Relaxed structures from a DFT study of interstitial O near the interface of Al2SiO5 on GaN(0001)

They can include metastable forms and reference structures, such as a clean host or a free molecule. Learned potentials proposed many of the starting structures, and made any amorphous part.

A periodic cell (Al30Ga75H4N75O77Si15, charge -2), relaxed in HSE06:
276
Lattice="11.4785 0 0 -0.4415 11.47 0 0.5053 -0.5656 23.5528" pbc="T T T"
N 11.185 4.769 0.047
N 4.972 6.294 0.038
N 4.092 9.328 0.026
N 3.592 0.931 0.053
N 0.466 1.689 0.103
N 8.081 5.535 0.116
N 10.276 7.816 0.121
N 7.199 8.603 0.12
N 0.996 10.165 0.115
N 9.381 10.856 0.122
N 2.697 3.944 0.184
Ga 8.469 0.684 0.515
Ga 5.386 1.505 0.474
Ga 7.577 3.726 0.561
Ga 4.501 4.524 0.619
Ga 0.627 8.291 0.551
Ga 5.845 9.855 0.6
Ga 2.766 10.578 0.643
Ga 2.24 2.168 0.722
Ga 10.689 3.009 0.687
Ga 9.866 6.043 0.652
Ga 6.716 6.812 0.659
O 1.993 6.932 0.687
Ga 3.748 7.556 0.728
Ga 8.956 9.046 0.715
Ga -0.325 11.375 0.721
Ga 1.407 5.181 0.822
N 8.469 0.68 2.51
N 5.4 1.45 2.486
N 7.6 3.734 2.545
N 10.685 2.971 2.641
N 4.516 4.499 2.605
N 9.829 6.026 2.632
N 6.739 6.797 2.629
N 0.56 8.337 2.629
N 5.852 9.893 2.574
N 2.767 10.618 2.616
N 2.3 2.174 2.66
N 3.704 7.585 2.696
N 8.944 9.093 2.666
N -0.347 11.385 2.669
N 1.414 5.216 2.756
Ga 6.719 0.195 3.186
Ga 3.653 0.918 3.22
Ga 8.909 2.454 3.188
Ga 5.84 3.223 3.179
Ga 8.059 5.518 3.211
Ga 4.982 6.274 3.248
Ga 1.891 7.061 3.186
Ga 10.293 7.821 3.233
Ga 7.166 8.593 3.216
Ga 0.994 10.098 3.239
Ga 9.356 10.885 3.228
Ga 0.529 1.69 3.273
Ga 2.769 3.962 3.265
Ga 11.118 4.748 3.288
Ga 4.099 9.369 3.25
N 6.723 0.184 5.16
N 3.641 0.931 5.191
N 0.541 1.694 5.231
N 8.925 2.457 5.159
N 5.842 3.222 5.152
N 2.762 3.972 5.221
N 11.132 4.749 5.232
N 8.048 5.518 5.18
N 4.964 6.275 5.201
N 1.878 7.058 5.194
N 10.266 7.826 5.208
N 7.157 8.592 5.186
N 4.082 9.364 5.21
N 0.992 10.125 5.213
N 9.364 10.889 5.193
Ga 11.574 -0.096 5.837
Ga 8.486 0.685 5.807
Ga 5.398 1.451 5.8
Ga 2.313 2.198 5.838
Ga 10.685 2.966 5.815
Ga 7.604 3.731 5.784
Ga 4.525 4.498 5.808
Ga 1.439 5.274 5.793
Ga 9.816 6.041 5.798
Ga 6.721 6.802 5.796
Ga 3.642 7.564 5.8
Ga 0.564 8.336 5.816
Ga 8.929 9.098 5.801
Ga 5.841 9.869 5.816
Ga 2.752 10.621 5.84
N 7.603 3.729 7.745
N 9.827 6.039 7.746
N 11.562 -0.096 7.813
N 8.495 0.688 7.765
N 5.387 1.459 7.753
N 2.304 2.198 7.81
N 10.693 2.969 7.77
N 4.511 4.507 7.761
N 1.437 5.273 7.755
N 6.71 6.802 7.751
N 3.649 7.564 7.758
N 0.567 8.359 7.788
N 8.927 9.099 7.765
N 5.833 9.873 7.774
N 2.748 10.619 7.811
Ga 8.051 5.531 8.322
Ga 6.72 0.196 8.369
Ga 3.644 0.923 8.423
Ga 0.522 1.69 8.407
Ga 8.934 2.469 8.394
Ga 5.827 3.243 8.38
Ga 2.751 4.005 8.394
Ga 11.153 4.76 8.355
Ga 4.947 6.285 8.408
Ga 1.889 7.06 8.379
Ga 10.272 7.828 8.359
Ga 7.159 8.584 8.381
Ga 4.073 9.328 8.431
Ga 9.347 10.869 8.436
Ga 0.987 10.138 8.47
N 8.068 5.544 10.249
N 6.713 0.229 10.296
N 5.817 3.263 10.325
N 11.163 4.756 10.31
N 1.891 7.059 10.312
N 10.296 7.814 10.296
N 7.141 8.573 10.324
N 3.641 0.925 10.39
N 0.502 1.691 10.374
N 8.946 2.488 10.357
N 2.738 4.009 10.363
N 4.939 6.262 10.37
N 4.072 9.304 10.386
N 9.303 10.863 10.419
N 0.973 10.178 10.489
Ga 9.827 6.042 10.845
Ga 2.287 2.21 10.886
Ga 7.597 3.793 10.869
Ga 1.43 5.308 10.942
Ga 6.717 6.78 10.896
Ga 0.57 8.326 10.92
Ga 5.841 9.886 10.922
Ga 8.439 0.716 10.998
Ga 5.404 1.468 10.954
Ga 10.7 3.008 10.976
Ga 4.499 4.507 11.033
Ga 8.91 9.021 11.015
Ga 11.477 -0.063 11.06
Ga 3.629 7.528 11.099
Ga 2.81 10.599 11.101
H 9.047 8.674 12.499
O 6.025 10.342 12.634
O 2.232 2.106 12.748
O 7.565 3.837 12.714
O 9.787 5.669 12.69
O 6.859 6.424 12.683
O 0.893 8.179 12.722
O 5.458 1.82 12.811
O 1.18 5.457 12.836
O 11.063 0.388 12.909
O 8.343 1.101 12.868
O 11.104 3.162 12.877
O 4.178 4.155 12.897
O 3.539 7.106 12.874
O 3.335 10.505 12.855
Al 7.106 2.278 13.444
Al 0.612 1.779 13.502
Al 11.141 4.838 13.464
Al 8.195 5.441 13.506
Al 3.867 2.249 13.602
Al 2.151 6.64 13.78
Al 9.497 0.21 13.943
O 8.152 10.103 14.021
Si 6.47 10.078 14.121
Si 0.541 8.825 14.155
Al 6.378 7.052 14.292
O 1.349 10.202 14.35
Si 2.874 10.816 14.349
Si 4.295 4.761 14.422
O 10.496 8.918 14.504
O 3.441 0.914 14.645
O 8.148 7.062 14.616
O 5.95 8.649 14.634
O 5.57 5.605 14.813
O 8.72 4.502 14.888
Al 8.842 8.659 14.893
O 2.949 5.486 15.028
O 1.15 7.544 15.033
O 7.064 2.423 15.112
O 4.103 3.26 15.127
O 6.506 -0.298 15.203
O 0.759 1.668 15.165
O 11.177 5.247 15.221
O 9.684 0.762 15.531
O 3.559 10.281 15.787
Si 9.766 4.744 16.015
Al 0.092 6.735 16.4
O 8.553 9.282 16.436
Al 1.016 0.771 16.552
Si 6.63 2.425 16.613
Al 5.626 -0.351 16.679
Al 3.569 2.366 16.719
O 5.262 1.498 16.831
O 10.125 3.338 16.769
O 1.773 3.466 16.846
O 0.773 10.522 16.754
Al 2.787 4.985 16.905
O 9.728 6.088 16.953
Al 9.468 1.384 17.098
O 2.647 0.941 17.275
O 6.508 3.862 17.273
O 1.522 6.185 17.255
Al 2.642 10.626 17.318
O 3.993 6.485 17.448
O 11.152 8.135 17.351
O 7.719 1.586 17.55
Al 0.245 3.195 17.62
O 3.931 3.8 17.78
O 6.782 6.706 17.761
O 11.319 1.361 17.853
Si 0.417 9.4 17.89
Si 8.152 9.7 17.892
O 6.532 10.138 17.879
O 2.055 9.018 18.056
Al 2.572 7.323 18.196
O 4.182 10.772 18.172
O 9.384 -0.298 18.279
Al 8.491 6.689 18.295
Si 5.333 6.784 18.42
Al 5.459 4.018 18.654
O 8.483 8.415 18.819
O 11.367 4.07 19.044
O 4.83 8.186 19.057
O 11.35 10.243 19.101
Al 5.299 9.871 19.161
Al 10.778 0.123 19.299
O 9.24 2.542 19.269
O 8.886 5.259 19.28
Al 7.61 1.824 19.455
O 5.279 5.562 19.532
O 6.185 2.814 19.7
Si 9.866 4.063 19.655
O 2.26 6.681 19.694
O 7.301 0.237 20.145
O 10.722 0.897 20.925
O 5.419 9.994 20.963
O 11.302 5.881 21.141
O 2.986 9.27 21.218
O 10.197 3.661 21.256
Si 2.373 6.532 21.254
O 1.739 -0.432 21.419
O 7.77 2.268 21.354
O 1.458 2.628 21.375
O 4.606 3.024 21.434
O 6.28 7.561 21.376
O 8.055 9.802 21.394
Si 6.279 3.101 21.522
O 6.724 4.642 21.508
O 9.374 7.318 21.463
O 11.268 9.017 21.458
Si 6.806 10.771 21.462
Al 9.495 2.089 21.63
O 2.206 4.919 21.592
Al 5.595 5.951 21.564
O 3.969 6.766 21.626
Al 0.411 4.33 21.666
Al 4.526 8.531 21.66
Al 0.914 0.987 21.776
Si 11.005 7.365 21.82
Al 7.92 8.102 21.763
Si 1.434 9.38 21.82
Al 3.004 3.374 21.887
N 1.395 7.53 22.144
H 3.966 0.298 22.594
H 8.562 5.03 22.649
H 9.984 10.15 22.662
N 7.171 -0.347 23.251
N 6.313 2.719 23.419
N 9.47 1.906 23.503

A periodic cell (Al30Ga75H4N75O77Si15, charge +1, net moment 1 μB), relaxed in HSE06:
276
Lattice="11.4785 0 0 -0.4415 11.47 0 0.5053 -0.5656 23.5528" pbc="T T T"
N 4.99 6.265 0.009
N 3.566 0.913 0.056
N 0.44 1.677 0.077
N 2.676 3.95 0.097
N 8.063 5.553 0.11
N 10.259 7.842 0.088
N 7.201 8.627 0.092
N 0.968 10.145 0.065
N 9.359 10.872 0.103
N 1.849 7.066 0.282
Ga 8.435 0.721 0.522
Ga 5.357 1.498 0.522
Ga 3.719 7.535 0.503
Ga 10.65 3.018 0.634
Ga 7.544 3.733 0.556
Ga 4.483 4.507 0.592
Ga 9.866 6.013 0.629
Ga 6.708 6.834 0.639
Ga 5.821 9.859 0.575
Ga 2.78 10.55 0.607
Ga 2.221 2.176 0.698
Ga 1.391 5.2 0.723
Ga 8.914 9.081 0.735
Ga -0.356 11.397 0.728
Ga 0.482 8.415 0.77
N 8.448 0.687 2.502
N 5.371 1.447 2.502
N 7.573 3.744 2.528
N 5.814 9.879 2.549
N 2.272 2.191 2.627
N 10.665 2.99 2.591
N 4.479 4.508 2.57
N 9.812 6.047 2.595
N 6.699 6.82 2.601
O 3.618 7.565 2.616
N 2.731 10.602 2.577
N 1.417 5.279 2.653
N 0.522 8.367 2.697
N 8.923 9.104 2.658
N -0.367 11.389 2.65
Ga 6.699 0.197 3.192
Ga 3.621 0.929 3.216
Ga 8.89 2.471 3.184
Ga 5.817 3.225 3.179
Ga 2.737 3.977 3.244
Ga 8.036 5.522 3.197
Ga 4.99 6.233 3.229
Ga 7.14 8.604 3.227
Ga 4.079 9.42 3.24
Ga 9.332 10.902 3.245
Ga 0.5 1.711 3.26
Ga 11.106 4.76 3.252
Ga 1.789 7.052 3.275
Ga 10.227 7.821 3.285
Ga 0.973 10.147 3.295
N 6.702 0.181 5.146
N 8.908 2.466 5.138
N 5.817 3.234 5.133
N 4.929 6.293 5.15
N 3.616 0.929 5.168
N 0.52 1.7 5.204
N 2.733 3.984 5.185
N 11.124 4.761 5.186
N 8.03 5.527 5.151
N 1.862 7.066 5.193
N 10.245 7.829 5.218
N 7.139 8.597 5.174
N 4.054 9.348 5.163
N 0.974 10.135 5.226
N 9.349 10.892 5.187
Ga 8.468 0.694 5.807
Ga 5.378 1.457 5.792
Ga 2.292 2.203 5.831
Ga 10.669 2.976 5.806
Ga 7.584 3.737 5.779
Ga 4.497 4.502 5.801
Ga 1.416 5.265 5.815
Ga 9.797 6.035 5.804
Ga 6.703 6.804 5.79
Ga 3.629 7.568 5.825
Ga 0.536 8.351 5.85
Ga 8.906 9.107 5.822
Ga 5.821 9.87 5.816
Ga 11.551 -0.079 5.855
Ga 2.739 10.627 5.854
N 5.372 1.463 7.732
N 10.684 2.974 7.748
N 7.591 3.733 7.726
N 4.494 4.512 7.74
N 9.816 6.037 7.736
N 6.693 6.797 7.729
N 11.553 -0.093 7.811
N 8.484 0.688 7.752
N 2.293 2.201 7.79
N 1.423 5.275 7.752
N 3.635 7.566 7.756
N 0.558 8.359 7.792
N 8.915 9.095 7.766
N 5.81 9.867 7.759
N 2.741 10.616 7.803
Ga 8.038 5.531 8.322
Ga 6.705 0.197 8.354
Ga 3.634 0.927 8.421
Ga 0.511 1.698 8.408
Ga 8.924 2.474 8.385
Ga 5.816 3.247 8.372
Ga 2.74 4.002 8.4
Ga 11.137 4.757 8.367
Ga 4.936 6.282 8.413
Ga 1.877 7.057 8.399
Ga 10.262 7.823 8.375
Ga 7.142 8.579 8.377
Ga 9.335 10.868 8.438
Ga 4.056 9.329 8.453
Ga 0.979 10.141 8.483
N 8.065 5.544 10.242
N 6.705 0.222 10.272
N 8.942 2.488 10.34
N 5.813 3.263 10.312
N 11.155 4.749 10.308
N 1.889 7.051 10.323
N 10.303 7.808 10.306
N 7.131 8.564 10.309
N 3.64 0.923 10.378
N 0.5 1.692 10.365
N 2.73 4.003 10.361
N 4.933 6.259 10.361
N 4.055 9.299 10.405
N 9.301 10.85 10.41
N 0.975 10.175 10.486
Ga 5.406 1.465 10.94
Ga 2.285 2.203 10.888
Ga 7.594 3.792 10.865
Ga 9.823 6.036 10.857
Ga 6.712 6.773 10.9
Ga 0.578 8.325 10.939
Ga 5.837 9.881 10.904
Ga 11.48 -0.067 11.044
Ga 8.435 0.709 10.962
Ga 10.693 3.002 10.983
Ga 4.493 4.505 11.03
Ga 1.418 5.297 10.95
Ga 8.901 9.01 11.007
Ga 3.628 7.513 11.116
Ga 2.805 10.609 11.122
H 9.009 8.608 12.481
O 6.008 10.337 12.612
O 7.58 3.823 12.712
O 9.783 5.654 12.694
O 6.841 6.397 12.681
O 1.001 8.223 12.733
O 8.358 1.075 12.823
O 5.479 1.811 12.8
O 2.257 2.058 12.751
O 1.155 5.46 12.839
O 11.093 0.366 12.888
O 11.115 3.147 12.881
O 4.17 4.152 12.887
O 3.564 7.046 12.889
O 3.297 10.62 12.894
Al 7.136 2.252 13.418
Al 0.623 1.76 13.507
Al 11.126 4.821 13.485
Al 8.193 5.429 13.511
Al 3.889 2.239 13.573
Al 2.143 6.63 13.767
Al 9.52 0.176 13.868
O 8.168 10.079 13.98
Si 6.485 10.069 14.085
Si 0.59 8.834 14.17
Al 6.369 7.052 14.281
Si 4.294 4.768 14.411
O 10.528 8.889 14.447
Si 2.888 10.859 14.414
O 1.388 10.195 14.48
O 8.143 7.045 14.599
O 5.957 8.654 14.621
O 3.505 0.967 14.75
O 5.539 5.632 14.834
Al 8.871 8.631 14.824
O 8.74 4.516 14.91
O 2.9 5.402 15.041
O 1.178 7.529 15.037
O 7.197 2.39 15.088
O 4.183 3.247 15.089
O 6.545 -0.296 15.161
O 0.812 1.664 15.16
O 11.174 5.259 15.249
O 9.718 0.747 15.445
O 3.607 10.316 15.836
Si 9.758 4.788 16.054
Al 0.104 6.77 16.381
O 8.64 9.216 16.399
Al 3.861 2.244 16.59
Si 6.773 2.429 16.58
Al 5.25 11.017 16.646
Al 1.158 1.031 16.665
O 5.449 1.451 16.831
Al 2.581 4.799 16.816
O 10.03 3.445 16.943
O 0.821 10.736 16.919
Al 9.503 1.207 17.028
O 1.504 3.422 17.009
O 9.741 6.153 16.981
O 6.566 3.864 17.223
O 2.804 1.049 17.344
O 1.521 6.151 17.273
O 11.245 8.214 17.299
Al 2.703 10.698 17.382
O 7.844 1.622 17.569
O 3.923 3.818 17.616
O 4.05 6.795 17.577
O 6.789 6.822 17.792
Si 8.178 9.663 17.819
O 6.567 10.091 17.761
O 11.248 1.398 17.935
Al 11.53 3.247 17.857
Si 0.452 9.486 17.907
O 2.08 9.089 18.082
O 9.393 -0.32 18.22
Al 2.503 7.354 18.166
O 4.264 10.793 18.203
Al 8.493 6.758 18.267
Al 5.459 4.066 18.543
Si 5.373 6.953 18.517
O 8.531 8.461 18.837
Al 5.483 10.092 19.24
O 11.292 10.181 19.185
Al 10.76 0.099 19.278
O 8.819 5.349 19.331
Al 7.484 1.738 19.398
O 11.262 4.061 19.359
O 5.052 8.325 19.384
O 5.339 5.585 19.505
O 9.08 2.575 19.576
O 6.13 2.819 19.635
O 2.11 6.911 19.749
Si 9.679 4.117 19.8
O 7.082 0.06 19.94
O 10.656 0.878 20.913
Si 2.505 6.339 21.134
O 5.318 10.08 21.127
O 2.302 4.731 21.239
O 1.372 2.572 21.337
O 11.522 5.969 21.285
O 2.904 9.026 21.316
O 1.726 -0.39 21.355
O 7.563 1.891 21.379
O 4.557 2.617 21.436
O 10.007 3.8 21.415
O 9.343 7.366 21.378
O 6.35 7.494 21.395
O 0.161 8.679 21.431
O 8 9.896 21.381
Al 9.367 2.109 21.539
Si 6.182 2.914 21.522
Al 0.386 4.246 21.515
O 6.675 4.447 21.505
Al 5.699 5.865 21.459
O 4.071 6.647 21.494
Al 4.606 8.451 21.46
Si 6.724 10.853 21.503
Al 7.902 8.184 21.748
Al 0.806 0.98 21.771
Al 2.995 3.213 21.799
Si 1.489 9.546 21.822
Si 10.861 7.311 21.854
H 4.019 0.344 22.59
H 8.555 5 22.644
N 1.85 6.956 22.616
H 9.875 10.227 22.639
N 7.148 -0.335 23.295
N 9.426 1.92 23.444
N 6.28 2.692 23.44
N 11.688 4.195 23.514
N 4.599 8.735 23.513

A periodic cell (Al30Ga75H4N75O76Si15), relaxed in r2SCAN:
275
Lattice="11.4785 0 0 -0.4415 11.47 0 0.5053 -0.5656 23.5528" pbc="T T T"
N 3.596 0.889 0.05
N 0.98 10.2 0.044
N 0.458 1.689 0.067
N 2.717 3.902 0.114
N 8.111 5.547 0.097
N 10.219 7.848 0.057
N 7.209 8.638 0.057
N 9.371 10.883 0.09
Ga 3.779 7.5 0.311
Ga 8.448 0.728 0.513
Ga 5.376 1.5 0.512
N 2.032 6.921 0.464
Ga 7.574 3.738 0.554
Ga 4.511 4.505 0.594
Ga 9.902 6.026 0.633
Ga 6.764 6.837 0.638
Ga 0.5 8.411 0.647
Ga 5.835 9.861 0.575
Ga 2.795 10.525 0.608
Ga 2.248 2.146 0.699
Ga 10.676 3.022 0.651
Ga 8.917 9.091 0.719
Ga -0.345 11.412 0.72
Ga 1.442 5.165 0.769
N 8.45 0.682 2.497
N 5.38 1.457 2.497
N 7.586 3.745 2.527
N 5.812 9.867 2.547
N 2.295 2.159 2.633
N 10.677 2.981 2.606
N 4.491 4.541 2.571
N 9.818 6.041 2.599
N 6.699 6.822 2.597
N 0.541 8.35 2.615
N 8.936 9.102 2.646
N 2.762 10.557 2.577
N -0.357 11.384 2.645
N 1.431 5.236 2.708
Ga 6.692 0.186 3.186
Ga 3.644 0.888 3.213
Ga 8.897 2.465 3.184
Ga 5.823 3.247 3.177
Ga 8.031 5.527 3.198
Ga 4.898 6.352 3.201
Ga 1.878 7.062 3.194
Ga 7.15 8.602 3.218
Ga 4.065 9.254 3.217
Ga 9.341 10.898 3.234
Ga 0.518 1.701 3.264
Ga 2.762 3.955 3.252
Ga 11.116 4.758 3.266
Ga 10.259 7.819 3.256
Ga 0.985 10.117 3.257
N 6.708 0.178 5.145
N 8.913 2.46 5.143
N 5.825 3.229 5.135
N 3.624 0.916 5.171
N 0.528 1.693 5.212
N 2.747 3.967 5.198
N 11.124 4.753 5.202
N 8.034 5.524 5.156
N 4.935 6.29 5.156
N 1.866 7.062 5.169
N 10.255 7.826 5.202
N 7.149 8.594 5.17
N 4.062 9.337 5.173
N 0.978 10.123 5.204
N 9.355 10.889 5.182
Ga 11.561 -0.092 5.846
Ga 8.472 0.686 5.804
Ga 5.382 1.452 5.79
Ga 2.303 2.191 5.835
Ga 10.674 2.969 5.81
Ga 7.589 3.734 5.779
Ga 4.508 4.504 5.795
Ga 1.427 5.265 5.795
Ga 9.802 6.036 5.801
Ga 6.701 6.802 5.782
Ga 3.627 7.558 5.824
Ga 0.548 8.338 5.832
Ga 8.916 9.1 5.811
Ga 5.823 9.863 5.805
Ga 2.744 10.611 5.838
N 5.371 1.459 7.737
N 7.591 3.73 7.732
N 4.496 4.509 7.743
N 1.426 5.272 7.748
N 9.818 6.036 7.74
N 6.693 6.795 7.731
N 11.554 -0.101 7.811
N 8.486 0.683 7.754
N 2.294 2.194 7.801
N 10.685 2.97 7.757
N 3.633 7.557 7.762
N 0.559 8.351 7.788
N 8.919 9.092 7.763
N 5.815 9.865 7.756
N 2.738 10.609 7.8
Ga 8.039 5.531 8.323
Ga 6.705 0.193 8.354
Ga 3.632 0.916 8.425
Ga 0.511 1.69 8.411
Ga 8.924 2.469 8.388
Ga 5.813 3.243 8.375
Ga 2.742 4.001 8.4
Ga 11.142 4.756 8.367
Ga 4.936 6.277 8.416
Ga 1.877 7.051 8.403
Ga 10.264 7.822 8.376
Ga 7.144 8.577 8.375
Ga 4.059 9.322 8.44
Ga 9.336 10.864 8.44
Ga 0.979 10.132 8.483
N 8.061 5.546 10.248
N 6.699 0.223 10.276
N 8.935 2.486 10.346
N 5.804 3.26 10.319
N 11.156 4.751 10.318
N 1.887 7.048 10.334
N 10.297 7.81 10.313
N 7.132 8.565 10.312
N 3.627 0.91 10.391
N 0.491 1.687 10.373
N 2.731 4.001 10.369
N 4.929 6.256 10.371
N 4.059 9.294 10.39
N 9.296 10.851 10.42
N 0.968 10.166 10.499
Ga 5.392 1.46 10.947
Ga 2.277 2.201 10.893
Ga 7.586 3.791 10.862
Ga 9.82 6.037 10.863
Ga 6.706 6.777 10.903
Ga 5.832 9.879 10.904
Ga 8.426 0.709 10.974
Ga 10.685 3.002 10.986
Ga 1.422 5.295 10.968
Ga 0.572 8.317 10.952
Ga 8.897 9.011 11.021
Ga 11.474 -0.07 11.061
Ga 4.491 4.503 11.051
Ga 3.63 7.519 11.123
Ga 2.805 10.588 11.124
H 8.997 8.631 12.496
O 6.002 10.345 12.611
O 7.558 3.834 12.708
O 9.778 5.674 12.71
O 6.826 6.413 12.69
O 8.335 1.087 12.84
O 5.442 1.813 12.804
O 2.223 2.094 12.755
O 0.962 8.176 12.758
O 11.075 0.371 12.91
O 11.085 3.156 12.89
O 4.158 4.16 12.918
O 1.174 5.451 12.867
O 3.564 7.075 12.901
O 3.309 10.451 12.886
Al 7.097 2.263 13.413
Al 0.603 1.778 13.517
Al 11.127 4.831 13.492
Al 8.175 5.434 13.514
Al 3.856 2.244 13.609
Al 2.14 6.661 13.789
Al 9.494 0.185 13.891
O 8.129 10.096 14.011
Si 6.443 10.085 14.1
Si 0.546 8.827 14.182
Al 6.344 7.054 14.296
Si 4.276 4.769 14.447
O 1.328 10.213 14.427
Si 2.866 10.804 14.379
O 10.486 8.896 14.462
O 8.12 7.047 14.626
O 5.929 8.661 14.64
O 3.448 0.903 14.656
O 8.719 4.49 14.895
O 5.554 5.606 14.855
Al 8.831 8.643 14.853
O 7.084 2.422 15.079
O 4.081 3.258 15.142
O 2.939 5.509 15.089
O 1.143 7.545 15.08
O 6.468 -0.263 15.153
O 0.772 1.729 15.188
O 11.171 5.243 15.265
O 9.712 0.757 15.468
O 3.548 10.281 15.836
Si 9.741 4.753 16.04
Al 0.077 6.748 16.424
O 8.639 9.261 16.419
Al 5.61 -0.371 16.645
Al 1.045 0.828 16.572
Si 6.654 2.453 16.575
Al 3.616 2.396 16.748
O 5.292 1.528 16.842
O 10.087 3.353 16.84
O 0.739 10.582 16.849
Al 2.758 5.019 16.934
Al 9.482 1.382 17.011
O 1.752 3.5 16.953
O 9.696 6.106 16.975
O 6.583 3.904 17.226
O 2.672 0.981 17.305
O 1.477 6.185 17.361
O 11.157 8.144 17.395
Al 2.649 10.653 17.382
O 7.759 1.617 17.512
O 3.939 6.651 17.637
Al 11.694 3.233 17.696
O 6.522 10.129 17.744
O 3.984 3.893 17.753
O 6.733 6.799 17.763
Si 8.142 9.717 17.83
O 11.296 1.388 17.879
Si 0.378 9.431 17.951
O 2.022 9.075 18.149
O 9.348 -0.261 18.241
O 4.205 10.814 18.206
Al 8.454 6.747 18.272
Al 2.438 7.356 18.32
Si 5.331 6.925 18.519
Al 5.539 4.086 18.601
O 8.447 8.471 18.827
O 11.295 4.077 19.145
Al 5.446 10.103 19.218
O 11.238 10.199 19.191
Al 10.741 0.149 19.258
O 8.824 5.315 19.307
O 4.966 8.321 19.31
Al 7.529 1.731 19.362
O 9.136 2.548 19.449
O 6.192 2.818 19.64
O 5.364 5.602 19.555
Si 9.761 4.091 19.698
O 7.059 0.087 19.923
O 2.118 6.936 19.908
O 10.675 0.892 20.908
O 5.358 10.062 21.093
O 11.444 5.931 21.231
O 1.711 -0.379 21.308
O 1.408 2.592 21.326
O 10.108 3.746 21.315
O 2.312 4.768 21.34
Si 2.477 6.397 21.335
O 9.352 7.421 21.304
O 6.364 7.523 21.332
O 2.957 9.132 21.268
O 7.638 1.91 21.354
O 4.603 2.687 21.416
O 0.241 8.626 21.423
O 8.038 9.936 21.352
Al 9.421 2.105 21.543
Si 6.242 2.933 21.511
O 6.761 4.461 21.475
Al 5.753 5.871 21.458
Al 4.607 8.471 21.455
Si 6.745 10.871 21.479
Al 0.435 4.274 21.597
O 4.101 6.664 21.575
Al 7.913 8.219 21.708
Al 0.83 1.002 21.758
Al 3.029 3.234 21.816
Si 10.854 7.292 21.82
Si 1.525 9.57 21.803
H 4.038 0.307 22.582
H 8.588 5.002 22.629
H 9.889 10.242 22.624
N 1.884 6.967 22.798
N 7.164 -0.328 23.277
N 9.458 1.929 23.446
N 6.317 2.691 23.424
N 11.72 4.197 23.545
N 5.598 5.668 23.52
N 4.63 8.744 23.484
